Simulation summary

InGaAsSb (Pmn21) was studied in PBEsol, where its lattice constant a equals 4.293 Å, its lattice constant b equals 8.684 Å, its lattice constant c equals 6.051 Å, its density equals 5.613 g/cm³ and its mean distance to the nearest neighbour equals 2.556 Å.

Within LDA, Bi3TiAl2O9 (P4/mmm) (remark: doubtful) is found to have a density of states within about 0.4 eV of the Fermi level of 0.177 states/eV per atom.

Within PBEsol, Hf3Sn3N8 (R-3m) is found to have a volume of 13.1 Å³/atom.

Within PBEsol, ordered Ge0.5Si0.5O2 (Cmmm) (+3% biaxial strain in the (001) plane, other dimensions held) is found to have a mean distance to the nearest neighbour of 1.839 Å, a shortest distance from Ge to its first shell of neighbours of 1.871 Å and a longest distance from Ge to its first shell of neighbours of 2.005 Å.

Within r2SCAN+D3(BJ), In3Ga3S2Se4 (Cm) (-1% uniaxial strain along [100]) is found to have a lattice constant a of 16.50 Å, a lattice constant b of 3.817 Å, a lattice constant c of 12.00 Å, a density of 4.980 g/cm³, a mean distance to the nearest neighbour of 2.472 Å and a shortest distance from Se to its first shell of neighbours of 2.432 Å.

Within LDA, NbAlBi (Cc) (remark: doubtful: it includes the strain energy of another functional's geometry) is found to have an energy of formation of 0.05 eV/atom.

ScInAl2N4 (I-4) (-1% biaxial strain in the (001) plane) was studied in PBEsol, where its strain normal to the (001) plane equals 1.384 %.

Pb2ScNbO6 (Pmm2) was studied in rev-vdW-DF2, where its volume equals 13.9 Å³/atom.